Relaxed structures from a DFT study of atomic H adsorbed on Si-terminated CoSi2(111) precovered with 5.4 Co per nm²

They can include metastable forms and reference structures, such as a clean host or a free molecule. Learned potentials proposed many of the starting structures, and made any amorphous part.

A slab (Co42HSi72), relaxed in rev-vdW-DF2 with the first 54 atoms held:
115
Lattice="11.3475 0 0 -5.6737 9.8272 0 0 0 25" pbc="T T F"
Si 0 2.184 6
Si 3.783 2.184 6
Si 7.565 2.184 6
Si -1.891 5.46 6
Si 1.891 5.46 6
Si 5.674 5.46 6
Si -3.782 8.735 6
Si 0 8.735 6
Si 3.783 8.735 6
Co 1.891 1.092 6.772
Co 5.674 1.092 6.772
Co 9.456 1.092 6.772
Co 0 4.368 6.772
Co 3.783 4.368 6.772
Co 7.565 4.368 6.772
Co -1.891 7.643 6.772
Co 1.891 7.643 6.772
Co 5.674 7.643 6.772
Si 0 0 7.544
Si 3.783 0 7.544
Si 7.565 0 7.544
Si -1.891 3.276 7.544
Si 1.891 3.276 7.544
Si 5.674 3.276 7.544
Si -3.783 6.552 7.544
Si 0 6.552 7.544
Si 3.783 6.552 7.544
Si 1.891 1.092 9.088
Si 5.674 1.092 9.088
Si 9.456 1.092 9.088
Si 0 4.368 9.088
Si 3.783 4.368 9.088
Si 7.565 4.368 9.088
Si -1.891 7.643 9.088
Si 1.891 7.643 9.088
Si 5.674 7.643 9.088
Co 0 0 9.861
Co 3.783 0 9.861
Co 7.565 0 9.861
Co -1.891 3.276 9.861
Co 1.891 3.276 9.861
Co 5.674 3.276 9.861
Co -3.783 6.552 9.861
Co 0 6.552 9.861
Co 3.783 6.552 9.861
Si 0 2.184 10.633
Si 3.783 2.184 10.633
Si 7.565 2.184 10.633
Si -1.891 5.46 10.633
Si 1.891 5.46 10.633
Si 5.674 5.46 10.633
Si -3.782 8.735 10.633
Si 0 8.735 10.633
Si 3.783 8.735 10.633
Si 7.585 0 12.179
Si -1.873 3.266 12.187
Si 1.911 3.256 12.17
Si 5.695 3.266 12.187
Si -3.764 6.54 12.183
Si 0.011 6.533 12.178
Si 3.811 6.534 12.179
Si -5.647 9.822 12.171
Si -1.879 9.821 12.17
Co 1.909 5.433 12.934
Co 0.006 8.731 12.929
Co 3.813 8.732 12.931
Co 0.021 2.172 12.954
Co 3.796 2.172 12.954
Co 7.582 2.184 12.969
Co -1.881 5.446 12.966
Co 5.698 5.445 12.967
Co -3.765 8.734 12.954
Si 1.906 7.633 13.702
Si 1.907 1.088 13.758
Si 5.698 1.091 13.752
Si 9.462 1.093 13.753
Si 0.002 4.361 13.755
Si 3.81 4.36 13.755
Si 7.581 4.358 13.781
Si -1.88 7.623 13.753
Si 5.695 7.622 13.753
Si 0.046 2.156 15.19
Si 3.772 2.157 15.19
Si 1.91 5.474 15.163
Si 0.04 8.705 15.158
Si 3.776 8.703 15.158
Si -3.765 8.775 15.184
Si 7.583 2.155 15.279
Si -1.845 5.464 15.268
Si 5.664 5.464 15.268
Co 1.911 7.63 16.011
Co 1.911 1.087 16.114
Co 5.697 1.06 16.079
Co 9.471 1.058 16.081
Co 0.026 4.367 16.089
Co 3.795 4.367 16.089
Co -1.861 7.63 16.084
Co 5.681 7.631 16.086
Co 7.585 4.358 16.163
Si -3.764 6.532 16.741
Si 5.715 3.26 16.753
Si 9.453 3.26 16.754
Si 3.844 6.517 16.845
Si 7.584 0.04 16.853
Si -0.026 6.516 16.852
Si 1.911 3.27 17.106
Si -5.659 9.814 17.098
Si -1.863 9.812 17.098
Co -0.041 2.206 17.407
Co 3.862 2.204 17.406
Co 1.911 5.49 17.398
Co -3.761 8.662 17.395
Co 0.059 8.702 17.392
Co 3.766 8.703 17.395
H 7.586 4.993 17.612

A slab (Co42HSi72), relaxed in rev-vdW-DF2 with the first 54 atoms held:
115
Lattice="11.3475 0 0 -5.6737 9.8272 0 0 0 25" pbc="T T F"
Si 0 2.184 6
Si 3.783 2.184 6
Si 7.565 2.184 6
Si -1.891 5.46 6
Si 1.891 5.46 6
Si 5.674 5.46 6
Si -3.782 8.735 6
Si 0 8.735 6
Si 3.783 8.735 6
Co 1.891 1.092 6.772
Co 5.674 1.092 6.772
Co 9.456 1.092 6.772
Co 0 4.368 6.772
Co 3.783 4.368 6.772
Co 7.565 4.368 6.772
Co -1.891 7.643 6.772
Co 1.891 7.643 6.772
Co 5.674 7.643 6.772
Si 0 0 7.544
Si 3.783 0 7.544
Si 7.565 0 7.544
Si -1.891 3.276 7.544
Si 1.891 3.276 7.544
Si 5.674 3.276 7.544
Si -3.783 6.552 7.544
Si 0 6.552 7.544
Si 3.783 6.552 7.544
Si 1.891 1.092 9.088
Si 5.674 1.092 9.088
Si 9.456 1.092 9.088
Si 0 4.368 9.088
Si 3.783 4.368 9.088
Si 7.565 4.368 9.088
Si -1.891 7.643 9.088
Si 1.891 7.643 9.088
Si 5.674 7.643 9.088
Co 0 0 9.861
Co 3.783 0 9.861
Co 7.565 0 9.861
Co -1.891 3.276 9.861
Co 1.891 3.276 9.861
Co 5.674 3.276 9.861
Co -3.783 6.552 9.861
Co 0 6.552 9.861
Co 3.783 6.552 9.861
Si 0 2.184 10.633
Si 3.783 2.184 10.633
Si 7.565 2.184 10.633
Si -1.891 5.46 10.633
Si 1.891 5.46 10.633
Si 5.674 5.46 10.633
Si -3.782 8.735 10.633
Si 0 8.735 10.633
Si 3.783 8.735 10.633
Si -1.871 3.264 12.192
Si 1.911 3.256 12.173
Si 5.695 3.26 12.189
Si -3.762 6.538 12.187
Si 0.019 6.537 12.177
Si 3.807 6.541 12.177
Si -5.644 9.823 12.173
Si -1.882 9.815 12.167
Si 1.91 9.818 12.178
Co 1.913 5.434 12.934
Co 0.004 8.729 12.936
Co 3.813 8.736 12.932
Co 0.027 2.172 12.961
Co 3.793 2.167 12.957
Co 7.581 2.167 12.962
Co 5.687 5.447 12.954
Co -1.87 5.454 12.959
Co -3.767 8.727 12.958
Si 7.583 4.36 13.73
Si 1.91 7.635 13.708
Si 1.91 1.073 13.771
Si 5.696 1.085 13.757
Si 9.465 1.093 13.76
Si 0.003 4.365 13.756
Si 3.81 4.359 13.759
Si -1.881 7.627 13.761
Si 5.695 7.624 13.753
Si 0.058 2.151 15.194
Si 3.775 2.171 15.186
Si 1.91 5.478 15.165
Si 0.057 8.707 15.166
Si 3.783 8.711 15.166
Si -3.762 8.752 15.206
Si 7.575 2.137 15.273
Si -1.85 5.479 15.273
Si 5.666 5.462 15.265
Co 7.587 4.35 16.033
Co 1.924 7.63 16.022
Co 1.934 1.058 16.128
Co 5.696 1.06 16.09
Co 9.472 1.07 16.093
Co 0.032 4.381 16.081
Co 3.79 4.365 16.096
Co 5.688 7.643 16.082
Co -1.861 7.673 16.093
Si 7.595 0.029 16.84
Si 5.748 3.31 16.781
Si 9.419 3.304 16.78
Si -0.016 6.535 16.848
Si 3.854 6.514 16.847
Si 7.579 6.461 16.769
Si 0.016 0.006 17.114
Si 1.936 3.254 17.105
Co -0.05 2.239 17.39
Co 3.9 2.163 17.377
Co 1.916 5.485 17.401
Co 0.036 8.734 17.389
Co 3.78 8.702 17.41
Si -1.962 9.752 17.416
Co -3.836 8.588 17.47
H -3.009 9.119 18.7

A slab (Co42HSi72), relaxed in rev-vdW-DF2 with the first 54 atoms held:
115
Lattice="11.3475 0 0 -5.6737 9.8272 0 0 0 25" pbc="T T F"
Si 0 2.184 6
Si 3.783 2.184 6
Si 7.565 2.184 6
Si -1.891 5.46 6
Si 1.891 5.46 6
Si 5.674 5.46 6
Si -3.782 8.735 6
Si 0 8.735 6
Si 3.783 8.735 6
Co 1.891 1.092 6.772
Co 5.674 1.092 6.772
Co 9.456 1.092 6.772
Co 0 4.368 6.772
Co 3.783 4.368 6.772
Co 7.565 4.368 6.772
Co -1.891 7.643 6.772
Co 1.891 7.643 6.772
Co 5.674 7.643 6.772
Si 0 0 7.544
Si 3.783 0 7.544
Si 7.565 0 7.544
Si -1.891 3.276 7.544
Si 1.891 3.276 7.544
Si 5.674 3.276 7.544
Si -3.783 6.552 7.544
Si 0 6.552 7.544
Si 3.783 6.552 7.544
Si 1.891 1.092 9.088
Si 5.674 1.092 9.088
Si 9.456 1.092 9.088
Si 0 4.368 9.088
Si 3.783 4.368 9.088
Si 7.565 4.368 9.088
Si -1.891 7.643 9.088
Si 1.891 7.643 9.088
Si 5.674 7.643 9.088
Co 0 0 9.861
Co 3.783 0 9.861
Co 7.565 0 9.861
Co -1.891 3.276 9.861
Co 1.891 3.276 9.861
Co 5.674 3.276 9.861
Co -3.783 6.552 9.861
Co 0 6.552 9.861
Co 3.783 6.552 9.861
Si 0 2.184 10.633
Si 3.783 2.184 10.633
Si 7.565 2.184 10.633
Si -1.891 5.46 10.633
Si 1.891 5.46 10.633
Si 5.674 5.46 10.633
Si -3.782 8.735 10.633
Si 0 8.735 10.633
Si 3.783 8.735 10.633
Si -1.866 3.263 12.191
Si 1.913 3.259 12.169
Si 5.694 3.266 12.183
Si -3.763 6.547 12.191
Si 0.012 6.536 12.177
Si 3.805 6.54 12.178
Si -5.643 9.824 12.173
Si -1.876 9.823 12.169
Si 1.912 9.819 12.177
Co 1.905 5.438 12.932
Co 0.005 8.729 12.931
Co 3.816 8.735 12.932
Co 0.032 2.17 12.966
Co 3.794 2.173 12.957
Co 7.586 2.17 12.955
Co -1.878 5.449 12.957
Co 5.689 5.456 12.957
Co -3.762 8.743 12.967
Si 5.697 1.091 13.746
Si 3.809 4.362 13.748
Si 7.574 4.355 13.745
Si 1.91 7.639 13.705
Si 1.921 1.092 13.789
Si 9.466 1.093 13.756
Si -0.002 4.365 13.759
Si -1.879 7.619 13.759
Si 5.695 7.626 13.756
Si 0.054 2.16 15.199
Si 3.791 2.172 15.2
Si 1.894 5.492 15.158
Si 0.042 8.695 15.158
Si 3.78 8.714 15.164
Si -3.762 8.768 15.201
Si 7.593 2.142 15.268
Si -1.863 5.457 15.27
Si 5.668 5.475 15.27
Co 1.918 7.639 16.019
Co 5.696 1.058 16.061
Co 9.481 1.065 16.086
Co 7.571 4.35 16.058
Co 0.024 4.377 16.092
Co 3.778 4.375 16.063
Co -1.857 7.629 16.091
Co 5.681 7.648 16.086
Co 1.959 1.111 16.176
Si 7.593 0.043 16.848
Si 5.738 3.294 16.771
Si 9.408 3.301 16.801
Si 3.849 6.524 16.843
Si 7.578 6.466 16.799
Si -0.018 6.523 16.851
Si 0.041 0.002 17.107
Si 1.918 3.266 17.114
Si -1.868 9.823 17.112
Co -0.061 2.23 17.397
Co 1.92 5.486 17.395
Co -3.753 8.628 17.4
Co 0.056 8.718 17.391
Co 3.782 8.713 17.404
Co 3.921 2.242 17.464
H 5.053 2.911 18.352

A slab (Co42HSi72), relaxed in rev-vdW-DF2 with the first 54 atoms held:
115
Lattice="11.3475 0 0 -5.6737 9.8272 0 0 0 25" pbc="T T F"
Si 0 2.184 6
Si 3.783 2.184 6
Si 7.565 2.184 6
Si -1.891 5.46 6
Si 1.891 5.46 6
Si 5.674 5.46 6
Si -3.782 8.735 6
Si 0 8.735 6
Si 3.783 8.735 6
Co 1.891 1.092 6.772
Co 5.674 1.092 6.772
Co 9.456 1.092 6.772
Co 0 4.368 6.772
Co 3.783 4.368 6.772
Co 7.565 4.368 6.772
Co -1.891 7.643 6.772
Co 1.891 7.643 6.772
Co 5.674 7.643 6.772
Si 0 0 7.544
Si 3.783 0 7.544
Si 7.565 0 7.544
Si -1.891 3.276 7.544
Si 1.891 3.276 7.544
Si 5.674 3.276 7.544
Si -3.783 6.552 7.544
Si 0 6.552 7.544
Si 3.783 6.552 7.544
Si 1.891 1.092 9.088
Si 5.674 1.092 9.088
Si 9.456 1.092 9.088
Si 0 4.368 9.088
Si 3.783 4.368 9.088
Si 7.565 4.368 9.088
Si -1.891 7.643 9.088
Si 1.891 7.643 9.088
Si 5.674 7.643 9.088
Co 0 0 9.861
Co 3.783 0 9.861
Co 7.565 0 9.861
Co -1.891 3.276 9.861
Co 1.891 3.276 9.861
Co 5.674 3.276 9.861
Co -3.783 6.552 9.861
Co 0 6.552 9.861
Co 3.783 6.552 9.861
Si 0 2.184 10.633
Si 3.783 2.184 10.633
Si 7.565 2.184 10.633
Si -1.891 5.46 10.633
Si 1.891 5.46 10.633
Si 5.674 5.46 10.633
Si -3.782 8.735 10.633
Si 0 8.735 10.633
Si 3.783 8.735 10.633
Si -1.873 3.265 12.185
Si 1.904 3.252 12.172
Si 5.692 3.26 12.19
Si -3.764 6.545 12.188
Si 0.02 6.54 12.175
Si 3.805 6.543 12.178
Si -5.648 9.821 12.171
Si -1.878 9.819 12.172
Si 1.913 9.822 12.177
Co 1.91 5.433 12.93
Co -1.869 5.455 12.949
Co 0.009 8.734 12.931
Co 3.814 8.739 12.939
Co 0.014 2.167 12.962
Co 3.789 2.167 12.961
Co 7.584 2.171 12.965
Co 5.688 5.449 12.952
Co -3.767 8.737 12.96
Si 7.582 4.362 13.732
Si -1.878 7.63 13.747
Si 1.907 7.635 13.706
Si 1.9 1.083 13.777
Si 5.697 1.088 13.758
Si 9.457 1.092 13.774
Si 0.004 4.363 13.752
Si 3.811 4.36 13.753
Si 5.693 7.621 13.755
Si 0.04 2.163 15.194
Si 3.77 2.151 15.193
Si -1.849 5.487 15.247
Si 1.916 5.473 15.158
Si 0.04 8.707 15.165
Si 3.775 8.72 15.169
Si -3.771 8.757 15.196
Si 7.573 2.149 15.277
Si 5.67 5.453 15.263
Co 7.585 4.358 16.038
Co 1.908 7.623 16.015
Co 5.69 1.062 16.088
Co 9.442 1.066 16.138
Co 0.035 4.369 16.085
Co 3.789 4.361 16.084
Co -1.858 7.642 16.076
Co 5.679 7.623 16.082
Co 1.889 1.09 16.154
Si 7.563 -0.001 16.833
Si 5.751 3.298 16.787
Si -1.914 3.385 16.756
Si -0.025 6.516 16.846
Si 3.85 6.5 16.843
Si 7.584 6.47 16.782
Si 3.796 -0.001 17.121
Si 1.889 3.258 17.125
Si -5.631 9.781 17.068
Co -0.117 2.197 17.403
Co 3.874 2.228 17.395
Co 1.915 5.482 17.396
Co -3.745 8.62 17.406
Co 0.037 8.698 17.408
Co 3.775 8.674 17.398
H 9.697 1.786 17.758

A slab (Co42HSi72), relaxed in rev-vdW-DF2 with the first 54 atoms held:
115
Lattice="11.3475 0 0 -5.6737 9.8272 0 0 0 25" pbc="T T F"
Si 0 2.184 6
Si 3.783 2.184 6
Si 7.565 2.184 6
Si -1.891 5.46 6
Si 1.891 5.46 6
Si 5.674 5.46 6
Si -3.782 8.735 6
Si 0 8.735 6
Si 3.783 8.735 6
Co 1.891 1.092 6.772
Co 5.674 1.092 6.772
Co 9.456 1.092 6.772
Co 0 4.368 6.772
Co 3.783 4.368 6.772
Co 7.565 4.368 6.772
Co -1.891 7.643 6.772
Co 1.891 7.643 6.772
Co 5.674 7.643 6.772
Si 0 0 7.544
Si 3.783 0 7.544
Si 7.565 0 7.544
Si -1.891 3.276 7.544
Si 1.891 3.276 7.544
Si 5.674 3.276 7.544
Si -3.783 6.552 7.544
Si 0 6.552 7.544
Si 3.783 6.552 7.544
Si 1.891 1.092 9.088
Si 5.674 1.092 9.088
Si 9.456 1.092 9.088
Si 0 4.368 9.088
Si 3.783 4.368 9.088
Si 7.565 4.368 9.088
Si -1.891 7.643 9.088
Si 1.891 7.643 9.088
Si 5.674 7.643 9.088
Co 0 0 9.861
Co 3.783 0 9.861
Co 7.565 0 9.861
Co -1.891 3.276 9.861
Co 1.891 3.276 9.861
Co 5.674 3.276 9.861
Co -3.783 6.552 9.861
Co 0 6.552 9.861
Co 3.783 6.552 9.861
Si 0 2.184 10.633
Si 3.783 2.184 10.633
Si 7.565 2.184 10.633
Si -1.891 5.46 10.633
Si 1.891 5.46 10.633
Si 5.674 5.46 10.633
Si -3.782 8.735 10.633
Si 0 8.735 10.633
Si 3.783 8.735 10.633
Si -1.872 3.268 12.19
Si 1.913 3.254 12.172
Si 5.694 3.265 12.187
Si -3.757 6.542 12.188
Si 0.02 6.536 12.175
Si 3.809 6.538 12.177
Si -5.641 9.817 12.173
Si -1.874 9.819 12.171
Si 1.909 9.816 12.178
Co 1.915 5.432 12.932
Co 0.004 8.726 12.938
Co 3.816 8.733 12.932
Co 0.022 2.168 12.954
Co 3.796 2.168 12.957
Co 7.58 2.171 12.957
Co -1.869 5.456 12.964
Co 5.696 5.452 12.952
Co -3.756 8.732 12.963
Si 3.819 4.359 13.747
Si 7.582 4.358 13.735
Si 1.908 7.633 13.708
Si 1.907 1.086 13.77
Si 5.698 1.089 13.758
Si 9.46 1.093 13.755
Si 0.007 4.362 13.753
Si -1.876 7.621 13.775
Si 5.696 7.622 13.752
Si 0.032 2.16 15.188
Si 3.783 2.156 15.194
Si 1.932 5.468 15.158
Si -3.756 8.75 15.195
Si 0.046 8.72 15.166
Si 3.778 8.717 15.161
Si 7.582 2.145 15.27
Si -1.851 5.453 15.275
Si 5.67 5.462 15.262
Co 7.584 4.359 16.042
Co 1.915 7.635 16.022
Co 1.9 1.095 16.126
Co 5.7 1.057 16.096
Co 9.464 1.065 16.089
Co 0.034 4.362 16.081
Co 3.803 4.366 16.077
Co -1.859 7.615 16.14
Co 5.676 7.639 16.08
Si 5.759 3.295 16.787
Si 9.411 3.299 16.79
Si 0.051 6.497 16.769
Si 7.55 6.475 16.778
Si 7.579 0.033 16.861
Si 3.856 6.513 16.853
Si 3.788 0.035 17.049
Si 1.905 3.258 17.116
Si -5.662 9.824 17.107
Co -0.068 2.22 17.4
Co 3.879 2.243 17.408
Co 1.939 5.468 17.399
Co -3.776 8.655 17.394
Co 0.012 8.681 17.401
Co 3.77 8.704 17.396
H -1.124 7.542 17.761
